Relaxed structures from a DFT study of interstitial H in amorphous In-Si-Zn oxide (In:Si:Zn = 3:1:2)

They can include metastable forms and reference structures, such as a clean host or a free molecule. Learned potentials proposed many of the starting structures, and made any amorphous part.

A periodic cell (HIn30O85Si10Zn20, charge +1), relaxed in HSE06:
146
Lattice="12.2316 0 0 0 12.2316 0 0 0 12.2316" pbc="T T T"
Zn 7.258 9.905 0.06
Zn 11.016 1.446 0.235
O 5.553 3.408 0.171
Zn 3.799 4.529 0.276
O 3.867 9.002 0.329
O 11.453 11.656 0.338
O 10.579 3.411 0.361
Si 11.631 4.592 0.447
O 7.873 5.039 0.409
Zn 8.608 6.837 0.367
Zn 8.2 0.588 0.518
O 4.789 6.274 0.581
O 2.923 2.753 0.711
O 10.841 9.115 0.716
O 1.163 7.413 0.787
O 0.736 1.516 0.975
In 4.754 1.645 1.029
O 10.955 5.922 1.086
O 0.76 4.189 1.231
H 6.099 11.756 1.206
O 6.475 0.383 1.435
Zn 0.707 11.011 1.417
O 9.572 1.282 1.632
Si 1.538 2.813 1.575
O 3.847 11.832 1.565
In 6.34 4.761 1.758
Zn 9.212 3.221 1.862
O 6.4 9.762 1.861
In 4.282 9.824 2.229
O 8.982 7.489 2.342
Si 1.105 7.929 2.314
O 1.63 9.484 2.389
O 4.183 4.589 2.469
In 4.182 6.618 2.567
O 8.925 10.745 2.748
O 7.473 3.362 2.75
In 10.288 9.209 2.91
O 11.638 10.897 3.013
O 1.872 2.802 3.137
O 2.115 6.953 3.137
O 11.905 7.725 3.096
Zn 7.206 8.064 3.052
O 4.731 1.912 3.25
In 10.088 0.114 3.339
O 10.342 4.054 3.332
In 10.315 6.136 3.265
O 6.354 6.28 3.282
In 7.032 11.06 3.445
O 4.469 8.311 3.566
In 3.628 0.262 3.77
O 4.992 10.987 4.044
O 1.696 0.062 4.147
O 11.211 1.679 4.085
O 7.902 0.601 4.232
In 6.618 2.299 4.247
In 3.516 3.7 4.201
Zn 0.918 10.521 4.178
Zn 0.882 1.813 4.526
Si 10.697 3.128 4.654
O 6.994 9.208 4.674
O 9.882 8.886 4.935
Zn 6.372 5.63 5.087
In 1.914 7.465 5.147
O 5.384 3.886 5.18
O 2.592 9.425 5.158
O 3.186 5.689 5.348
O 9.825 6.043 5.297
O 11.999 3.664 5.446
In 4.991 9.216 5.376
O 9.348 2.861 5.562
O 2.449 2.585 5.671
O 10.092 11.734 5.704
Zn 8.49 9.878 5.832
O 3.834 0.336 6.036
O 0.274 10.495 6.062
In 8.517 0.805 6.31
O 6.567 1.757 6.349
O 5.315 7.04 6.261
Zn 9.089 4.638 6.433
O 0.401 7.165 6.402
In 10.596 7.625 6.407
Si 3.949 6.206 6.683
Si 11.093 10.924 6.707
Si 2.969 1.524 6.75
In 2.345 10.684 6.785
O 7.329 11.162 6.764
Zn 5.623 12.19 6.766
O 7.191 5.037 6.862
O 4.428 10.118 7.192
O 1.675 0.599 7.268
In 5.684 3.452 7.294
Zn 0.055 4.094 7.294
O 2.955 7.299 7.375
O 10.283 9.684 7.384
O 4.377 5.119 7.796
O 3.799 2.238 7.914
O 10.435 4.446 7.917
O 11.489 11.901 7.977
O 12.034 2.256 8.134
In 6.678 6.679 8.163
O 8.641 7.247 8.196
Si 0.384 0.794 8.332
O 8.877 1.255 8.317
In 1.005 7.363 8.453
O 11.146 7.38 8.538
O 1.908 9.612 8.53
Zn 3.886 8.703 8.551
O 5.702 0.145 8.744
O 1.068 5.135 8.796
O 5.865 8.44 8.892
In 6.411 10.432 8.923
Zn 7.139 1.411 9.247
In 10.151 2.723 9.191
O 6.002 2.987 9.349
In 9.826 5.847 9.331
In 9.67 8.802 9.291
O 8.392 10.385 9.427
Zn 4.552 1.544 9.577
O 1.066 0.197 9.673
Zn 4.046 5.65 9.673
O 8.823 4.151 9.976
O 6.003 5.847 10.032
In 9.347 12.086 10.005
O 3.654 7.556 10.169
In 0.806 10.341 10.152
Si 1.271 4.492 10.303
O 1.197 2.919 10.446
O 10.761 1.249 10.507
O 0.825 8.185 10.489
O 10.924 10.185 10.515
In 6.981 4.149 10.922
O 2.695 5.033 10.906
O 9.819 7.236 10.918
O 7.896 1.088 10.959
O 5.732 10.363 10.998
O 3.89 0.87 11.239
O 12.188 5.139 11.179
In 5.453 7.729 11.281
In 1.783 1.18 11.385
Zn 2.474 7.91 11.664
In 3.94 11.003 11.753
O 1.832 11.118 11.819
In 11.634 7.431 11.875
O 7.328 8.063 11.885
Si 10.5 10.459 12.12
O 8.952 10.938 12.091

A periodic cell (HIn30O85Si10Zn20, charge +1), relaxed in r2SCAN:
146
Lattice="12.2316 0 0 0 12.2316 0 0 0 12.2316" pbc="T T T"
Zn 7.185 9.996 0.06
Zn 10.989 1.387 0.221
O 5.46 3.418 0.233
O 10.537 3.421 0.31
Zn 3.735 4.471 0.344
O 11.461 11.638 0.267
Zn 8.138 0.759 0.361
O 7.895 5.033 0.356
Zn 8.555 6.863 0.374
O 3.875 8.982 0.365
Si 11.636 4.581 0.473
O 4.82 6.258 0.572
O 2.883 2.626 0.72
O 10.7 9.15 0.698
O 1.173 7.444 0.83
O 0.673 1.442 1.018
In 4.835 1.559 1.045
O 10.969 5.905 1.125
O 0.742 4.114 1.246
O 6.496 0.316 1.266
Zn 0.714 11.087 1.423
O 9.565 1.253 1.609
Si 1.51 2.726 1.608
O 3.774 11.799 1.643
In 6.327 4.809 1.704
Zn 9.199 3.175 1.902
O 6.44 9.63 1.89
O 8.952 7.481 2.348
In 4.316 9.805 2.269
O 4.049 4.589 2.437
Si 1.09 7.941 2.368
O 1.578 9.508 2.483
In 4.159 6.624 2.554
O 7.49 3.461 2.748
In 10.261 9.202 2.894
O 11.583 10.943 2.949
In 6.919 11.428 2.986
O 11.862 7.725 3.083
Zn 7.158 8.091 3.066
O 1.845 2.738 3.168
O 2.082 6.945 3.186
O 8.809 10.656 3.21
O 4.73 1.891 3.273
O 10.362 4.037 3.331
In 10.29 6.127 3.275
O 6.298 6.265 3.256
In 10.043 0.134 3.366
O 4.428 8.292 3.605
In 3.65 0.207 3.803
O 7.942 0.753 4.12
O 11.242 1.682 4.098
O 5.124 10.982 4.064
O 1.71 0.002 4.224
In 6.602 2.4 4.232
In 3.469 3.701 4.207
Zn 0.827 10.529 4.174
Zn 0.893 1.739 4.564
Si 10.728 3.132 4.668
O 7.002 8.733 4.897
O 10.06 9.013 4.986
Zn 6.346 5.711 5.088
O 5.343 3.935 5.174
In 1.942 7.472 5.2
O 9.814 6.076 5.317
O 2.746 9.39 5.259
O 3.101 5.623 5.428
In 5.067 9.175 5.427
Zn 8.4 9.942 5.42
O 12.014 3.704 5.466
O 9.38 2.867 5.585
O 2.454 2.516 5.689
O 10.159 11.786 5.71
O 3.857 0.253 6.084
O 0.302 10.45 6.072
In 8.503 0.812 6.223
O 6.559 1.765 6.298
O 5.263 6.941 6.34
Zn 9.07 4.655 6.399
O 0.394 7.162 6.433
In 10.578 7.665 6.447
O 7.373 11.181 6.591
Si 11.085 10.857 6.669
Zn 5.698 12.189 6.713
Si 2.992 1.466 6.771
O 7.193 4.997 6.839
Si 3.897 6.118 6.758
In 2.411 10.654 6.829
O 1.695 0.529 7.287
In 5.669 3.427 7.275
Zn 0.072 4.128 7.289
O 4.536 10.07 7.33
O 2.942 7.255 7.451
O 10.315 9.697 7.5
O 3.797 2.177 7.948
O 10.379 4.385 7.929
O 4.312 5.023 7.869
O 11.478 11.877 7.992
O 12.08 2.223 8.097
In 6.693 6.585 8.181
O 8.687 7.108 8.24
Si 0.424 0.76 8.331
O 8.895 1.21 8.283
In 1.031 7.392 8.486
O 11.181 7.409 8.586
Zn 3.914 8.623 8.611
O 1.931 9.596 8.581
O 5.839 0.147 8.726
O 1.006 5.097 8.818
In 6.342 10.364 8.858
O 5.909 8.326 8.972
In 10.224 2.643 9.125
O 6.061 2.939 9.271
In 9.546 8.716 9.349
Zn 7.242 1.316 9.393
In 10.024 5.834 9.368
O 8.334 10.377 9.418
In 9.719 11.859 9.512
Zn 4.639 1.498 9.569
O 1.026 0.187 9.716
Zn 4.111 5.55 9.769
O 6.069 5.719 10.072
O 3.659 7.471 10.21
In 0.822 10.322 10.223
O 9.194 4.121 10.334
Si 1.239 4.455 10.326
O 10.625 1.169 10.504
O 1.067 2.884 10.498
O 10.859 10.177 10.489
O 0.832 8.191 10.553
O 2.681 4.945 10.929
O 5.698 10.308 10.942
In 6.968 3.908 10.989
O 9.834 7.199 10.959
O 7.745 1.879 11.128
O 3.934 0.836 11.213
O 12.18 5.155 11.207
H 9.54 3.95 11.254
In 5.517 7.7 11.264
In 1.831 1.178 11.423
Zn 2.502 7.89 11.702
O 7.411 8.152 11.794
In 3.979 10.995 11.813
O 1.846 11.136 11.877
In 11.623 7.464 11.954
Si 10.403 10.514 12.1
O 8.877 11.059 12.114

A periodic cell (HIn30O85Si10Zn20, charge +1), relaxed in HSE06:
146
Lattice="12.2316 0 0 0 12.2316 0 0 0 12.2316" pbc="T T T"
Zn 7.177 9.979 0.055
Zn 10.983 1.389 0.21
O 11.46 11.633 0.242
Zn 8.127 0.752 0.342
O 5.456 3.414 0.253
O 10.53 3.43 0.315
O 7.843 5.054 0.336
Zn 3.728 4.466 0.357
Zn 8.559 6.863 0.366
O 3.888 9.004 0.363
Si 11.632 4.584 0.466
O 4.791 6.25 0.598
O 2.886 2.622 0.731
O 10.693 9.159 0.689
O 1.161 7.48 0.836
O 0.675 1.454 0.994
In 4.833 1.561 1.055
O 10.973 5.909 1.117
O 0.741 4.116 1.23
O 6.502 0.355 1.298
Zn 0.696 11.071 1.407
O 9.56 1.249 1.597
Si 1.506 2.732 1.598
O 3.809 11.786 1.641
In 6.319 4.809 1.713
Zn 9.205 3.158 1.935
O 6.484 9.647 1.907
In 4.39 9.804 2.245
O 8.963 7.481 2.36
Si 1.068 7.956 2.378
O 4.045 4.596 2.463
O 1.523 9.522 2.511
In 4.15 6.62 2.576
O 7.482 3.472 2.757
In 10.248 9.214 2.888
O 11.543 10.962 2.928
In 6.933 11.455 2.99
O 11.839 7.722 3.077
Zn 7.164 8.081 3.088
O 1.831 2.764 3.157
O 2.072 6.971 3.19
O 8.804 10.668 3.24
O 4.723 1.877 3.285
O 10.36 4.052 3.345
In 10.297 6.135 3.279
O 6.285 6.261 3.258
In 10.031 0.15 3.359
O 4.432 8.304 3.585
In 3.664 0.182 3.8
O 7.953 0.784 4.108
O 11.228 1.694 4.094
O 5.146 10.983 4.055
O 1.72 0.014 4.164
In 6.593 2.405 4.228
In 3.472 3.682 4.207
Zn 0.778 10.579 4.158
Zn 0.891 1.74 4.534
Si 10.729 3.141 4.676
O 6.994 8.711 4.922
O 10.075 9.028 4.976
Zn 6.318 5.714 5.1
O 5.336 3.929 5.175
In 1.977 7.481 5.198
O 9.85 6.089 5.323
O 2.815 9.361 5.316
O 3.108 5.64 5.43
In 5.072 9.182 5.427
Zn 8.398 9.944 5.398
O 12.015 3.701 5.473
O 9.386 2.884 5.592
O 2.47 2.485 5.671
O 10.183 11.804 5.714
O 3.846 0.212 6.086
O 0.327 10.471 6.06
In 8.51 0.818 6.207
O 6.562 1.773 6.286
Zn 9.073 4.676 6.407
O 5.253 6.934 6.375
O 0.433 7.229 6.429
In 10.63 7.682 6.41
O 7.398 11.217 6.527
Si 11.103 10.86 6.654
Zn 5.714 12.183 6.722
Si 2.996 1.441 6.759
O 7.186 5.005 6.85
Si 3.889 6.107 6.775
In 2.435 10.636 6.851
O 1.698 0.523 7.293
In 5.677 3.424 7.269
Zn 0.056 4.101 7.308
O 4.57 10.061 7.353
O 2.94 7.223 7.498
O 10.359 9.685 7.482
O 3.81 2.149 7.926
O 4.294 4.989 7.859
O 10.37 4.376 7.951
O 11.487 11.867 7.989
O 12.068 2.207 8.109
In 6.681 6.584 8.198
Si 0.425 0.752 8.332
O 8.903 1.204 8.27
O 8.659 7.094 8.293
In 1.019 7.387 8.491
O 11.17 7.379 8.551
Zn 3.927 8.602 8.618
O 1.933 9.6 8.591
O 5.862 0.134 8.724
O 1.004 5.095 8.826
In 6.331 10.358 8.924
O 5.911 8.321 9.014
In 10.211 2.635 9.128
O 6.058 2.937 9.261
In 9.568 8.709 9.314
Zn 7.254 1.332 9.37
In 10.004 5.831 9.372
O 8.353 10.365 9.364
In 9.731 11.846 9.479
Zn 4.647 1.479 9.557
O 1.015 0.183 9.719
Zn 4.076 5.536 9.746
O 6.041 5.697 10.066
O 3.665 7.459 10.234
In 0.822 10.321 10.22
O 9.194 4.116 10.338
Si 1.233 4.45 10.329
O 10.588 1.158 10.495
O 1.067 2.88 10.492
O 0.822 8.193 10.546
O 10.86 10.174 10.474
O 2.674 4.926 10.932
O 9.85 7.213 10.948
In 6.951 3.893 10.995
O 5.713 10.398 10.97
O 7.721 1.885 11.122
O 3.916 0.84 11.208
O 12.176 5.148 11.204
H 9.539 3.944 11.254
In 5.517 7.611 11.271
In 1.831 1.184 11.413
Zn 2.505 7.909 11.713
O 7.37 8.132 11.816
In 3.97 11.008 11.82
O 1.848 11.129 11.861
In 11.622 7.473 11.957
Si 10.399 10.515 12.079
O 8.874 11.05 12.094

A periodic cell (HIn30O85Si10Zn20, charge +1), relaxed in r2SCAN:
146
Lattice="12.2316 0 0 0 12.2316 0 0 0 12.2316" pbc="T T T"
Zn 10.986 1.426 0.225
O 5.585 3.37 0.187
O 10.575 3.379 0.329
Zn 3.817 4.471 0.32
Zn 8.592 6.871 0.347
Zn 7.05 9.917 0.324
O 11.341 11.654 0.349
Si 11.652 4.542 0.414
O 7.936 5.042 0.423
O 3.836 8.939 0.449
Zn 8.069 0.508 0.476
O 4.879 6.255 0.587
O 1.164 7.359 0.742
O 10.868 9.093 0.67
O 2.95 2.679 0.752
O 0.725 1.467 1.011
O 10.97 5.885 1.033
In 4.856 1.533 1.086
O 0.773 4.133 1.216
O 6.423 0.15 1.373
Zn 0.69 11.027 1.405
O 9.482 1.268 1.556
Si 1.552 2.76 1.609
In 6.347 4.782 1.749
O 3.635 11.779 1.718
Zn 9.168 3.219 1.788
O 6.201 9.486 2.018
O 8.99 7.487 2.315
Si 1.101 7.884 2.272
O 1.641 9.438 2.349
In 4.009 9.762 2.442
O 4.178 4.602 2.46
In 4.23 6.659 2.564
O 8.86 10.707 2.692
O 7.489 3.406 2.768
In 10.282 9.207 2.879
O 11.886 7.71 3.032
O 11.634 10.913 2.991
O 2.104 6.886 3.076
Zn 7.242 8.073 3.067
O 1.876 2.775 3.178
In 10.341 6.109 3.189
In 6.887 11.177 3.178
In 10.005 0.118 3.271
O 4.727 1.89 3.29
O 10.339 4.035 3.272
O 6.345 6.312 3.303
In 3.549 0.273 3.836
O 4.215 8.229 3.875
O 11.168 1.658 4.017
O 4.958 10.985 4.109
O 7.876 0.586 4.208
In 6.615 2.314 4.243
In 3.52 3.729 4.215
Zn 0.785 10.611 4.282
O 1.629 0.133 4.383
Zn 0.839 1.893 4.621
Si 10.668 3.104 4.592
O 7.09 9.226 4.672
O 9.985 8.997 4.949
Zn 6.407 5.622 5.09
In 2.115 7.602 5.06
O 2.415 9.657 5.07
O 5.404 3.895 5.2
O 9.862 6.067 5.239
O 11.992 3.596 5.409
O 3.246 5.703 5.35
O 9.32 2.883 5.52
In 5.188 9.251 5.457
O 10.077 11.803 5.713
O 2.461 2.683 5.759
Zn 8.509 9.943 5.807
O 3.828 0.392 6.109
O 0.202 10.537 6.207
In 8.509 0.857 6.277
O 5.402 7.031 6.288
O 0.537 7.199 6.297
In 10.728 7.647 6.292
O 6.57 1.761 6.364
Zn 9.113 4.675 6.377
Si 4.004 6.222 6.684
Zn 5.629 0.004 6.773
Si 2.968 1.596 6.823
In 2.346 10.787 6.782
Si 11.024 11.016 6.781
O 7.236 5.018 6.866
O 7.305 11.14 6.87
Zn 0.118 4.121 7.239
O 4.448 10.137 7.209
O 1.667 0.667 7.336
In 5.703 3.456 7.332
O 3.032 7.365 7.334
O 10.112 9.848 7.459
O 10.483 4.498 7.839
O 4.413 5.152 7.832
O 3.822 2.28 7.996
O 12.072 2.336 8.136
O 11.414 12.012 8.071
In 6.687 6.668 8.163
O 8.639 7.283 8.183
O 8.928 1.296 8.284
Si 0.392 0.869 8.417
In 1.067 7.385 8.378
O 11.19 7.43 8.412
O 1.952 9.641 8.521
Zn 3.876 8.732 8.579
O 5.706 0.186 8.775
O 1.133 5.145 8.771
O 5.867 8.434 8.895
In 6.3 10.443 8.874
In 10.188 2.81 9.171
In 9.709 8.783 9.249
Zn 7.194 1.377 9.292
In 9.85 5.875 9.256
O 6.058 2.965 9.393
O 8.329 10.399 9.598
O 1.091 0.188 9.715
Zn 4.572 1.558 9.654
Zn 4.079 5.664 9.719
In 9.64 12.151 9.816
O 8.831 4.197 9.937
O 6.029 5.869 10.059
O 3.657 7.574 10.181
In 0.847 10.329 10.172
Si 1.339 4.476 10.278
O 1.361 2.893 10.38
O 0.819 8.182 10.445
O 10.95 1.364 10.459
O 10.874 10.257 10.471
H 8.252 10.38 10.593
O 8.128 0.972 10.878
In 6.999 4.171 10.938
O 2.724 5.06 10.95
O 9.842 7.249 10.856
O 5.679 10.248 11.011
O 12.214 5.068 11.136
O 3.948 0.805 11.302
In 5.482 7.787 11.288
In 1.836 1.168 11.438
Zn 2.482 7.893 11.668
In 11.647 7.393 11.843
O 7.388 8.149 11.86
In 3.967 10.963 11.928
O 1.811 11.096 11.879
Si 10.425 10.432 12.114
O 8.839 10.767 12.073

A periodic cell (HIn30O85Si10Zn20, charge +1), relaxed in HSE06:
146
Lattice="12.2316 0 0 0 12.2316 0 0 0 12.2316" pbc="T T T"
Zn 10.991 1.431 0.222
O 5.589 3.379 0.188
Zn 3.819 4.479 0.32
Zn 7.042 9.903 0.291
O 11.35 11.649 0.338
O 10.578 3.385 0.367
Si 11.657 4.543 0.427
O 7.882 5.081 0.4
Zn 8.587 6.886 0.35
O 3.848 8.961 0.431
Zn 8.085 0.496 0.467
O 4.844 6.263 0.608
O 1.166 7.37 0.749
O 10.887 9.097 0.672
O 2.967 2.688 0.758
O 0.743 1.481 0.982
O 10.984 5.887 1.045
In 4.86 1.545 1.081
O 0.784 4.137 1.214
O 6.437 0.199 1.385
Zn 0.683 11.002 1.392
O 9.495 1.248 1.564
Si 1.565 2.767 1.596
O 3.674 11.769 1.7
Zn 9.19 3.183 1.845
In 6.347 4.779 1.754
O 6.231 9.51 2.011
O 9.004 7.491 2.329
Si 1.101 7.897 2.276
O 1.636 9.447 2.342
In 4.058 9.763 2.406
O 4.194 4.6 2.484
In 4.224 6.644 2.59
O 8.861 10.71 2.742
O 7.482 3.407 2.775
In 10.283 9.211 2.891
O 11.889 7.715 3.036
O 11.622 10.91 2.991
O 2.105 6.907 3.086
Zn 7.242 8.079 3.082
O 1.875 2.786 3.164
In 10.35 6.116 3.199
In 6.89 11.204 3.157
In 10.013 0.113 3.279
O 4.726 1.881 3.289
O 10.339 4.044 3.301
O 6.342 6.311 3.299
In 3.566 0.257 3.821
O 4.236 8.25 3.836
O 11.154 1.659 4.034
O 4.973 10.986 4.088
O 7.863 0.597 4.216
In 6.604 2.312 4.241
In 3.524 3.709 4.213
O 1.646 0.131 4.323
Zn 0.796 10.614 4.271
Zn 0.842 1.885 4.592
Si 10.668 3.105 4.614
O 7.075 9.21 4.695
O 9.99 8.993 4.956
Zn 6.375 5.626 5.094
In 2.094 7.585 5.069
O 2.399 9.623 5.084
O 5.397 3.887 5.201
O 9.883 6.074 5.245
O 3.236 5.711 5.346
O 11.992 3.592 5.422
In 5.171 9.259 5.437
O 9.324 2.89 5.538
O 2.469 2.658 5.739
O 10.054 11.795 5.728
Zn 8.503 9.952 5.793
O 3.821 0.37 6.097
O 0.203 10.573 6.194
In 8.495 0.858 6.28
O 5.378 7.025 6.296
O 0.533 7.215 6.313
In 10.737 7.652 6.289
O 6.566 1.768 6.362
Zn 9.108 4.687 6.382
Si 3.987 6.213 6.688
Zn 5.625 0.004 6.788
Si 2.97 1.576 6.806
In 2.339 10.762 6.782
Si 11.021 11.016 6.778
O 7.222 5.033 6.874
O 7.311 11.148 6.885
O 4.423 10.129 7.176
O 1.668 0.658 7.332
In 5.704 3.459 7.328
Zn 0.098 4.113 7.258
O 3.014 7.339 7.358
O 10.142 9.835 7.465
O 4.391 5.129 7.818
O 10.466 4.495 7.865
O 3.83 2.26 7.971
O 12.067 2.328 8.145
O 11.407 12.016 8.065
In 6.676 6.688 8.16
O 8.623 7.276 8.231
O 8.931 1.298 8.279
Si 0.391 0.865 8.407
In 1.048 7.379 8.389
O 11.175 7.412 8.405
O 1.937 9.639 8.52
Zn 3.882 8.729 8.562
O 5.714 0.172 8.782
O 1.12 5.152 8.788
O 5.867 8.46 8.86
In 6.335 10.447 8.895
In 10.173 2.808 9.168
In 9.727 8.774 9.248
Zn 7.201 1.379 9.296
In 9.829 5.871 9.274
O 6.065 2.965 9.385
Zn 4.577 1.552 9.639
O 8.36 10.389 9.609
O 1.074 0.188 9.71
Zn 4.053 5.677 9.694
In 9.658 12.15 9.795
O 8.828 4.19 9.958
O 6.007 5.876 10.037
O 3.669 7.587 10.186
In 0.849 10.328 10.166
Si 1.335 4.478 10.287
O 1.374 2.897 10.38
O 0.812 8.182 10.446
O 10.928 1.377 10.459
O 10.886 10.255 10.469
H 8.3 10.386 10.602
O 8.133 0.906 10.86
In 6.98 4.2 10.927
O 2.721 5.063 10.946
O 9.863 7.252 10.86
O 5.678 10.273 11.006
O 12.211 5.057 11.148
O 3.937 0.815 11.295
In 5.461 7.76 11.309
In 1.838 1.17 11.419
Zn 2.482 7.905 11.67
O 7.357 8.132 11.845
In 11.655 7.393 11.856
In 3.969 10.978 11.911
O 1.824 11.093 11.852
Si 10.437 10.426 12.109
O 8.852 10.739 12.084

A periodic cell (HIn30O85Si10Zn20, charge -1), relaxed in r2SCAN:
146
Lattice="12.2316 0 0 0 12.2316 0 0 0 12.2316" pbc="T T T"
Zn 7.23 9.975 0.137
Zn 10.964 1.44 0.223
O 5.612 3.404 0.189
Zn 3.857 4.472 0.258
O 10.633 3.397 0.381
Si 11.687 4.583 0.401
Zn 8.636 6.848 0.356
O 3.851 8.945 0.377
O 11.498 11.703 0.444
O 7.973 5.019 0.462
Zn 8.102 0.654 0.607
O 4.867 6.265 0.561
O 2.996 2.669 0.703
O 10.803 9.15 0.747
O 1.194 7.451 0.816
O 0.779 1.48 1.026
In 4.891 1.534 0.975
O 0.849 4.169 1.126
O 11.024 5.907 1.071
O 6.474 0.284 1.491
Si 1.611 2.807 1.553
O 3.745 11.796 1.605
O 9.559 1.314 1.663
Zn 9.211 3.277 1.829
In 6.361 4.785 1.751
O 6.247 9.553 1.861
Zn 0.618 11.776 1.895
O 9.001 7.461 2.324
In 4.054 9.777 2.328
O 4.186 4.598 2.416
Si 1.127 7.918 2.362
In 4.188 6.644 2.526
O 1.706 9.436 2.567
O 8.851 10.71 2.693
O 7.519 3.435 2.804
Zn 7.207 8.088 2.934
In 10.281 9.218 2.896
O 1.871 2.881 3.126
O 2.076 6.838 3.145
O 11.892 7.735 3.082
In 6.882 11.156 3.141
O 11.569 10.924 3.171
O 4.72 1.924 3.257
O 10.377 4.038 3.333
In 10.36 6.13 3.253
O 6.327 6.32 3.272
In 9.949 0.114 3.409
O 1.57 0.106 3.69
In 3.588 0.269 3.723
O 4.234 8.252 3.746
O 11.204 1.647 4.095
O 4.957 10.991 4.073
O 7.895 0.564 4.235
In 6.624 2.277 4.211
In 3.559 3.735 4.175
Zn 0.945 10.495 4.271
Zn 0.878 1.869 4.489
O 7.015 9.204 4.555
Si 10.687 3.1 4.66
O 9.913 8.908 4.938
Zn 6.423 5.633 5.062
In 2.083 7.574 5.126
O 5.427 3.895 5.175
O 3.248 5.673 5.346
O 9.882 6.059 5.29
O 2.569 9.602 5.265
In 5.117 9.207 5.389
O 11.999 3.615 5.47
O 2.467 2.603 5.607
O 9.327 2.847 5.559
Zn 8.467 9.925 5.65
O 10.001 11.69 5.715
O 3.658 0.276 6.011
O 0.328 10.739 6.122
O 6.461 1.664 6.285
O 5.399 7.013 6.257
O 0.491 7.229 6.342
In 8.433 0.767 6.368
Zn 9.106 4.659 6.393
In 10.661 7.655 6.408
Si 2.889 1.553 6.737
Si 4.024 6.187 6.674
Si 11.093 11 6.733
O 7.302 11.077 6.72
Zn 5.561 12.106 6.666
O 7.236 5.023 6.821
In 2.44 10.774 6.98
O 1.49 0.814 7.215
O 4.584 10.071 7.213
In 5.687 3.399 7.296
Zn 0.03 4.129 7.305
O 3.042 7.315 7.33
O 10.459 9.68 7.432
O 4.421 5.114 7.816
O 3.813 2.159 7.898
O 10.401 4.49 7.874
O 11.319 12.081 7.953
In 6.758 6.611 8.176
O 8.706 7.285 8.191
O 11.949 2.385 8.255
Si 0.272 0.896 8.352
O 8.73 1.294 8.365
In 1.075 7.374 8.424
O 11.223 7.369 8.537
O 1.879 9.467 8.522
Zn 3.943 8.66 8.559
O 5.81 0.077 8.654
H 3.156 11.7 8.693
O 1.128 5.104 8.768
In 6.463 10.341 8.803
O 5.912 8.356 8.899
In 10.047 2.75 9.187
Zn 4.107 0.711 9.265
O 6.169 3.16 9.279
In 9.914 5.886 9.34
In 9.752 8.845 9.307
Zn 6.925 1.441 9.397
O 8.425 10.402 9.391
O 0.926 0.228 9.666
Zn 4.139 5.624 9.716
O 8.939 4.239 10.1
O 6.074 5.876 10.093
In 9.229 12.144 10.063
O 3.681 7.538 10.168
In 0.866 10.337 10.159
Si 1.325 4.461 10.285
O 10.681 1.274 10.53
O 1.282 2.885 10.469
O 0.844 8.166 10.519
O 10.982 10.224 10.567
In 7.044 4.133 10.943
O 2.737 5.029 10.912
O 9.859 7.278 10.931
O 5.756 10.239 10.946
O 7.833 1.23 11.048
O 12.211 5.11 11.12
O 4.009 0.812 11.213
In 5.516 7.793 11.275
In 1.873 1.112 11.371
Zn 2.487 7.905 11.653
O 1.943 11.161 11.714
In 4.025 10.955 11.812
In 11.655 7.49 11.926
O 7.41 8.125 11.906
O 8.978 11.009 12.079
Si 10.543 10.523 12.164
